Calculated properties

Within SevenNet-l3i5 (machine-learned potential), Heusler FeCo2Ge (-3% biaxial strain parallel to (110)) is found to have a mean atomic volume of 11.5 Å³/atom.
Within GFN1-xTB (tight binding), MoW6 in C2/m (at 6 GPa) is found to have a mean atomic volume of 16.9 Å³/atom.
PbGeBr4 in C2/m was studied in rVV10, where its Hill-averaged shear modulus GH equals 8.93 GPa, its modulus of elasticity (Hill average) equals 23.26 GPa, its structural energy difference relative to the C2 form equals 1.16 meV/atom and its Hill-averaged Poisson ratio equals 0.303.
Mn2Co21B6 in Fm-3m, No. 225 (+0.75% biaxial strain parallel to (001)) was studied in GGA-PBEsol, where its mean atomic volume equals 9.4 Å³/atom.
Cs2CaZn2S4 in C2/m, No. 12 (uniaxial [010] strain of -1%) was studied in DSH+SOC, where its calculated minimum direct band gap equals 4.489 eV.
RuCu2 in Cmcm, No. 63 was studied in r2SCAN+rVV10 (remark: doubtful: it includes the strain energy of another functional's geometry), where its E_f equals 0.28 eV atom⁻¹.
Within GGA-PBEsol, Chevrel-phase NpMo6Se8 is found to have a mean atomic volume of 19.5 Å³/atom.
Ta7Ni6 in R-3m was studied in PBEsol+DMFT, where its calculated band gap equals 0.00 eV.
Within MACE-MPA-0 (machine-learned potential), ordered In0.5Al0.5Te in Cm, No. 8 is found to have a bulk modulus K of 16 GPa.
CaYAu2Ga4 in Amm2, No. 38 was studied in r2SCAN meta-GGA, where its calculated band gap equals 0.00 eV.
ordered YP0.2As0.8 in Immm, No. 71 (+1.6% biaxial strain parallel to (001)) was studied in r2SCAN meta-GGA, where its calculated band gap equals 0.00 eV.
VPdS2 in P-6m2, No. 187 was studied in r2SCAN+rVV10, where its E_f equals -0.90 eV atom⁻¹.